Computed values

Cs2RuCl2Br4 in I4/mmm; mTASK; electronic DOS in a window of about ±0.4 eV centered on the Fermi energy 0.216 states/eV per atom; spin polarization near the Fermi level -99.86 %; largest local magnetic moment (spin contribution) 1.705 μB
Pt2B in P63/mmc, Hf substituting for Pt, 25% Hf; r²SCAN; electronic DOS in a window of about ±0.4 eV centered on the Fermi energy 0.569 states/eV per atom
YNiGa in Pnma, Ni_Y[0] defect, 24-atom cell; mTASK; electronic DOS in a window of about ±0.4 eV centered on the Fermi energy 0.563 states/eV per atom
AuInCr4S8 in F-43m, Au_Cr[0] defect, 28-atom cell; PBEsol (remark: doubtful: the moment doesn't fit the electron count, so bands are partly filled on this k-mesh); electronic DOS in a window of about ±0.4 eV centered on the Fermi energy 0.243 states/eV per atom; spin polarization near the Fermi level 20.83 %; total magnetization of the cell 19.12 μB; largest local magnetic moment (spin contribution) 2.724 μB
PtAuGa2 in Pmc2_1; optB86b-vdW; electronic DOS in a window of about ±0.4 eV centered on the Fermi energy 0.281 states/eV per atom
Nb3Mo3AgAl in R3; HSE12; electronic DOS in a window of about ±0.4 eV centered on the Fermi energy 0.725 states/eV per atom
Cu3NiSe4 in P-43m; LDA; electronic DOS in a window of about ±0.4 eV centered on the Fermi energy 0.833 states/eV per atom
BaPd5Ga2 in Immm; HSE06; electronic DOS in a window of about ±0.4 eV centered on the Fermi energy 0.245 states/eV per atom
B2 NiAl in Pm-3m, Cd substituting for Ni, 1 in 16; LDA; electronic DOS in a window of about ±0.4 eV centered on the Fermi energy 0.406 states/eV per atom
Sc4Ir2PdZn in R-3m; HSE06; electronic DOS in a window of about ±0.4 eV centered on the Fermi energy 0.411 states/eV per atom
CrRu2Co in P4/mmm, Ru_Cr[0] defect, 32-atom cell; r²SCAN (remark: doubtful); electronic DOS in a window of about ±0.4 eV centered on the Fermi energy 0.967 states/eV per atom; spin polarization near the Fermi level -20.52 %; total magnetization of the cell 2.465 μB; largest local magnetic moment (spin contribution) 2.738 μB
Co2HfSi2 in I4/mmm, Li substituting for Hf, 1 in 5; r²SCAN+SOC; electronic DOS in a window of about ±0.4 eV centered on the Fermi energy 0.432 states/eV per atom
Mg2Ni3As in R-3m, Zn substituting for Ni, 1 in 12; r²SCAN; electronic DOS in a window of about ±0.4 eV centered on the Fermi energy 0.470 states/eV per atom
Zr5Al2Sb in Fmmm; PBEsol; electronic DOS in a window of about ±0.4 eV centered on the Fermi energy 1.101 states/eV per atom
Ti15FeIn8N8 in P3m1; rMS-RPBEl; electronic DOS in a window of about ±0.4 eV centered on the Fermi energy 0.500 states/eV per atom; spin polarization near the Fermi level -5.97 %; largest local magnetic moment (spin contribution) 2.637 μB
Ba2CuAuO4 in P4/mmm, Cu_i[0] defect, 32-atom cell; HSE06; electronic DOS in a window of about ±0.4 eV centered on the Fermi energy 0.201 states/eV per atom; spin polarization near the Fermi level 17.71 %; largest local magnetic moment (spin contribution) 0.666 μB
Mo5Ge3C in P6_3/mcm, Pb_Mo defect (8-fold site), 1 in 20; r²SCAN; electronic DOS in a window of about ±0.4 eV centered on the Fermi energy 0.688 states/eV per atom
BaZn6Si2 in P4/mmm; optPBE-vdW; electronic DOS in a window of about ±0.4 eV centered on the Fermi energy 0.284 states/eV per atom
Cu8LiZn5 in C2/m; WC; electronic DOS in a window of about ±0.4 eV centered on the Fermi energy 0.265 states/eV per atom
Hf3TaSe8 in P-3m1, neutral Ta-on-Hf antisite (site 1 of 2), 36-atom cell; MN15-L; electronic DOS in a window of about ±0.4 eV centered on the Fermi energy 0.310 states/eV per atom
HfNiP in P-6m2, Al_Ni defect, 1 in 12; MS1; electronic DOS in a window of about ±0.4 eV centered on the Fermi energy 0.432 states/eV per atom
BaFe2C2 in I4/mmm, Al_Fe defect, 1 in 10; r²SCAN; electronic DOS in a window of about ±0.4 eV centered on the Fermi energy 0.591 states/eV per atom
Sr2Ga3 in C2/c, Al_Ga defect (site 3 of 3), 1 in 18; r²SCAN; electronic DOS in a window of about ±0.4 eV centered on the Fermi energy 0.537 states/eV per atom
Zr4NbAu3 in P4/mmm; r²SCAN; electronic DOS in a window of about ±0.4 eV centered on the Fermi energy 1.045 states/eV per atom